| Crystal | Symmetry | Method | Theoretical Eg [eV] |
|---|---|---|---|
| C26H36N4O8Zn | P-1 | HSE06 | 4.31 |
| Pd2RhTe2 | Ibam | r2SCAN | 0.00 |
| GaTi4N3 | P63/mmc | HSE06 | 0.00 |
| Ti2Ru3As2 | R3m | HSE06 | 0.89 |
| SrMgBiF | P4/nmm | r2SCAN+rVV10 | 1.24 |
| ScIBr2 | C2/m | HSE06 | 3.50 |
| Rb4PdSi2O7 | P-1 | HSE06 | 4.01 |
| CsPbI2Br | I4/mcm | HSE06 | 2.15 |
| CdGa4As4Se | R3m | HSE06 | 1.12 |
| Ba2Ni4Ga3Sn | P-4m2 | r2SCAN | 0.00 |
| CsNpCl6 | R-3m | r2SCAN+rVV10 | 1.07 |
| MgV4O10 | Pm | HSE06 | 2.54 |
| AcGaSe3 | C2/m | HSE06 | 2.24 |
| Cs3Sr2NpO6 | C2/m | HSE06 | 2.98 |
| C10H12I4N2Pb | P21/c | HSE06 | 2.65 |
| CuSnOS | P4/nmm | HSE06 | 0.00 |